DFT results

- trigonal CrI3 (chromium triiodide) [P-31m]: rVV10 calculated maximum gap around the Fermi energy 0.888 eV, calculated E_gap (HOMO-LUMO) 0.888 eV [expt.: CrI3 (phase not stated): band gap 1.2 eV (bulk, approximate)]
- Sr2Sn, (001) film, about 10 Å thick, with Ca for the outermost Sr: PBEsol VBM depth below vacuum 2.9 eV
- Y2Ni3 [Cmce], (110) surface, 6.6 Å film: r2SCAN vacuum work function 3.3 eV
- tetragonal Ru2NiB2 [P4/mbm], Co_Ru center, 1 in 16: PBEsol DOS within ~0.4 eV of EF 0.661 states/eV per atom
- trigonal MgY2Rh3 [P-3m1]: PBEsol average volume per atom 18 Å3/atom
- tetragonal ScNbPd14 [P4/mmm], Cd_Pd center (site 2 of 5), 1 in 28: r2SCAN+SOC (remark: doubtful: it includes the strain energy of another functional's geometry) energy of substitution -1.2 eV
- monoclinic K2CdSnS4 [C2]: MACE-MPA-0 (machine-learned potential) (remark: without LO-TO splitting) highest Γ-point phonon frequency 327 1/cm
- rhombohedral Ba2Pd6GaAl(11-20) [R-3], 10.0 Å film: PET-OMat-S (machine-learned potential) E_surf 0.9 J m⁻²